Within r²SCANh, the copper cadmium indium sulfide CuCd2InS4 (space group I-42m) is found to have a magnetic moment per atom of 0.00 μB/atom.

La3SnN (space group Pm-3m) was studied in DFT-PBEsol, where its magnetic moment per atom equals 0.00 μB/atom.

the hafnium tantalum tin carbide Hf3Ta3Sn2C4 (space group P-3m1) was studied in DFT-r2SCAN, where its magnetic moment per atom equals 0.00 μB/atom.

Within DFT-r2SCAN, CsTa3MoSi8N16 (space group Pmm2) (remark: the magnetic order is undecided) is found to have a magnetic moment per atom of 0.02 μB/atom.

Within DFT-PBEsol, the lutetium zirconium nitride Lu7Zr8N16 (space group R-3m) is found to have a magnetic moment per atom of 0.00 μB/atom.

K4NaIn2SbTe4S4 (space group P-42m) was studied in r²SCAN+rVV10, where its magnetic moment per atom equals 0.00 μB/atom.

Within r²SCAN+rVV10, HfPd2Hg2 intermetallic (space group P4/nmm) is found to have a magnetic moment per atom of 0.00 μB/atom.

Cs2LuYSi2S8 (space group C2) was studied in DFT-r2SCAN, where its magnetic moment per atom equals 0.00 μB/atom.

Within r²SCAN+rVV10, Be3WN4 (space group P-43m) is found to have a magnetic moment per atom of 0.00 μB/atom.

Ba7Cu8AuSi16O48 (space group P1) was studied in DFT-HSE06 (remark: the magnetic order is undecided), where its magnetic moment per atom equals 0.01 μB/atom.

Within DFT-r2SCAN, the scandium molybdenum nitride Sc3Mo8N16 (space group R-3m) is found to have a magnetic moment per atom of 0.00 μB/atom.

Within r²SCAN+rVV10, the cesium magnesium scandium selenide CsMgScSe3 (space group Cmcm) is found to have a magnetic moment per atom of 0.00 μB/atom.